* AgAuSn8 (space group C222, orthorhombic): DFT-r2SCAN formation energy 0.1 eV/atom
* Mg5O6Zn (space group P2/m, monoclinic), [001], [100] shear strain component = +0.75%: DFT-PBE (remark: without LO-TO splitting) highest zone-center phonon frequency 614 cm-1
* Ta (space group Im-3m): DFT-PBE bulk modulus 197 GPa; vs measured: bulk modulus = 196 GPa (bcc)
* manganese disulfide (MnS2) (space group Pa-3, cubic): DFT-HSE06 largest spin moment on one atom 1.128 μB; vs measured: MnS2 (pyrite, Pa-3): ordered moment = 5 μB (for Mn)
* AuGa3 (space group Pm-3n, cubic): optB88-vdW (remark: doubtful) density of states within about 0.2 eV of the Fermi level 0.324 states/eV per atom
* MoS6TaW (space group P3m1, trigonal), (0001) in-plane biaxial strain of +1.5%: r2SCAN+D3(BJ) volume 19 Å³/atom
* HfZrN2 (space group Fdd2): DFT-PBE (remark: doubtful: it includes the strain energy of another functional's geometry) formation energy -1.8 eV/atom
* zinc blende tin monosulfide: DFT-PBEsol energy relative to the Cmcm structure 366.5 meV/atom
* Eu2In16NiPt6 (space group Cmmm, orthorhombic): PBE+U volume 23 Å³/atom
* CuS2Zn (space group Pmc21, orthorhombic): DFT-PBE volume 19 Å³/atom
* GeSc4Te7 (space group P-3m1): r2SCAN+rVV10 (remark: without LO-TO splitting) highest zone-center phonon frequency 254 cm-1
* delafossite AgN2Ta: DFT (LDA) calculated band gap 0.7 eV
* AlInO3 (space group R3c, rhombohedral), (11-20) in-plane biaxial strain of +3%: DFT-PBEsol lattice constant a 5.244 Å, lattice constant c 13.78 Å, density 5.914 g/cm³, mean distance to the nearest neighbour 1.948 Å, shortest distance from O to its first shell of neighbours 1.889 Å, longest distance from O to its first shell of neighbours 2.303 Å
* NiSe (space group P4/nmm): DFT (LDA) density of states within about 0.2 eV of the Fermi level 1.130 states/eV per atom, mean Fermi velocity 3.023 10⁵ m/s
* BaHfO6SnSr (space group P4/nmm, tetragonal): SevenNet-0 (machine-learned potential) lowest optical phonon at the zone centre (negative if imaginary) -119.8 cm⁻¹
* Cs4HgNi3F12 (space group Cmmm): DFT-r2SCAN net magnetic moment 0.1 μB/atom